First-principles data

compound & space group & system & method & remark & calculated E$_{gap}$ [eV] \\
\hline
Bi (bismuth) & - & freestanding sheet & HSEsol & doubtful: the k-points may have missed a band edge, or a crossing of bands & 0.79 \\
Sr2HfFeO6 & Fm-3m & +1.6% biaxial strain in the (001) plane & r2SCAN & - & 0.00 \\
Ca$_2$ZrTiO$_6$ & P4/mmm & - & PBEsol & - & 2.41 \\
Pb3GeSe4 & - & sheet & HSE06@PBE & - & 1.47 \\
PbSi$_5$Ge$_6$ & P3m1 & uniaxial strain ε = -1% along [0001] & RPBE & - & 0.00 \\
ordered Ge$_{1.5}$Si$_{1.5}$N$_4$ & Pm & - & r2SCAN & - & 3.68 \\
Bi$_4$Sb$_2$Se$_9$ & - & freestanding sheet & HSE06 & - & 1.06 \\
Li$_2$ZnTiH$_8$ & P$\bar{1}$ & uniaxial strain ε = -3% along [001] & PBE0 & - & 3.03 \\
Sr$_2$Hf$_2$O$_5$Te & I422 & at 4 GPa & HSE06@PBE & - & 2.89 \\
Cu2SnS3 & Cm & Cm order & r2SCAN & - & 0.00 \\
GeSiN$_2$O & Cc & - & PBE0@PBE & - & 5.96 \\
In$_2$AlAs$_2$Sb & Imm2 & biaxially strained by +2.4% in the (010) plane & optB88-vdW & - & 0.00 \\